Computed values

crystal; case; functional; remark; result
reaction Ir(Me-amd)(CO)2* + O* → Ir(CO)2* + CH3NC(CH3)(O)NCH3* on Ir(111) precovered with 7.4 O per nm²; 1.61 nm² cell, Me-amd: N,N'-dimethylacetamidinate; harmonic transition-state theory on r²SCAN+rVV10//rev-vdW-DF2; "the same calculation in rev-vdW-DF2 missed its lab check on clean surfaces' barriers; the barrier may be too high, as the path starts above the reactants' lowest state; a lower path may have been missed; only an estimate, as no saddle converged; may be too fast, as any rise to the separated fragments isn't counted"; "log10 of the site-normalized forward rate constant in s⁻¹ at unit coverages, 200 °C -8.9; log10 of the site-normalized forward rate constant in s⁻¹ at unit coverages, 300 °C -4.6; log10 of the site-normalized forward rate constant in s⁻¹ at unit coverages, 400 °C -1.5"
clean amorphous HfO2 surface; F atom (bonded to Hf of the surface) of reacted HF (split into F (on Hf) and H (on O)), 0.84 nm⁻² coverage; r²SCAN+rVV10; "one small patch, and a learned potential made the glass; other products may be lower"; "bond length between adsorbate F and surface Hf 1.91 Å; perpendicular height above the outermost heavy atom of the adsorbate-free substrate 0.1 Å"